Simulation summary

CHGNet 0.3.0+D3(BJ) (machine-learned potential) predicts that wurtzite zinc sulfide (+2% (10-10) biaxial strain, out-of-plane dimension fixed) has an energy relative to the unstrained structure of 8.076 meV atom⁻¹ and a mean in-plane normal stress in the tension-positive convention of 3.148 GPa.

rev-vdW-DF2 predicts that PbF4 (lead tetrafluoride) (I4/mmm, #139) (+1.5% equibiaxial strain in (001)) has an energy relative to the unstrained structure of 4.178 meV atom⁻¹ and a mean in-plane normal stress in the tension-positive convention of 2.974 GPa.

DFT (LDA) predicts that AlAs4Ga5P2 (R3, #146) (uniaxial [1-100] strain of +2.4%) has an energy relative to the unstrained structure of 4.583 meV atom⁻¹ and a σ (uniaxial, tension positive) of 2.807 GPa.

PET-MAD-S 1.6 (machine-learned potential) predicts that Cu2GaInTe4 (I-42m, #121) (+1.5% equibiaxial strain in (001)) has an energy relative to the unstrained structure of 2.221 meV atom⁻¹ and a mean in-plane normal stress in the tension-positive convention of 0.807 GPa.

LDA+U gives Cu2Se2SiTe2Zn (Fmm2, #42) (uniaxial [001] strain of +2%) an energy relative to the unstrained structure of 1.439 meV atom⁻¹ and a σ (uniaxial, tension positive) of 1.057 GPa.

LAK gives Mg3NSb (Pm-3m) (-0.8% biaxial strain in the (001) plane) an energy relative to the unstrained structure of 1.233 meV atom⁻¹ and a mean in-plane normal stress in the tension-positive convention of -1.449 GPa.

DFT (r2SCAN) gives NaLiAu2F8 (C2/m) (+2.4% biaxial strain in the (001) plane) an energy relative to the unstrained structure of 3.564 meV atom⁻¹ and a mean in-plane normal stress in the tension-positive convention of 1.603 GPa.

PET-OMAD-S+D3(BJ) (machine-learned potential) predicts that metacinnabar (mercury sulfide) (+3% equibiaxial strain in (001)) has an energy relative to the unstrained structure of 3.755 meV atom⁻¹ and a mean in-plane normal stress in the tension-positive convention of 0.922 GPa.

PBEsol+U predicts that anti-ReO3 copper nitride (+0.75% equibiaxial strain in (001)) has an energy relative to the unstrained structure of 1.287 meV atom⁻¹ and a mean in-plane normal stress in the tension-positive convention of 2.173 GPa.

SevenNet-l3i5+D3(BJ) (machine-learned potential) predicts that BiLiOSe (P4/nmm, #129) (-0.75% equibiaxial strain in (001)) has an energy relative to the unstrained structure of 0.891 meV atom⁻¹ and a mean in-plane normal stress in the tension-positive convention of -1.100 GPa.

MACE-MPA-0 (machine-learned potential) gives BaIn2 (Imma, #74) (+1.5% (001) biaxial strain, out-of-plane dimension fixed) an energy relative to the unstrained structure of 2.938 meV atom⁻¹ and a mean in-plane normal stress in the tension-positive convention of 0.913 GPa.

rigid-ion Morse (force field) predicts that BaMg2O3 (Immm) (-0.8% biaxial strain in the (100) plane) has an energy relative to the unstrained structure of 0.606 meV atom⁻¹ and a mean in-plane normal stress in the tension-positive convention of -0.895 GPa.

DFT (PBEsol) gives beta-NaFeO2-type zinc germanium nitride (+2.25% (001) biaxial strain, out-of-plane dimension fixed) an energy relative to the unstrained structure of 14.95 meV atom⁻¹ and a mean in-plane normal stress in the tension-positive convention of 8.936 GPa.

DFT (PBEsol) predicts that Li2O (lithium oxide) (P4_2/mnm, #136) (uniaxial [100] strain of -1.5%) has an energy relative to the unstrained structure of 0.068 meV atom⁻¹ and a σ (uniaxial, tension positive) of -0.141 GPa.

r2SCAN+rVV10 predicts that hexagonal yttrium disilicide (uniaxial [1-100] strain of +2.4%) (remark: doubtful) has an energy relative to the unstrained structure of -6.002 meV atom⁻¹.

DFT (LDA) predicts that c-boron nitride (+0.75% [110]/[001] shear strain) has an energy relative to the unstrained structure of 0.476 meV atom⁻¹ and a τ of 3.583 GPa.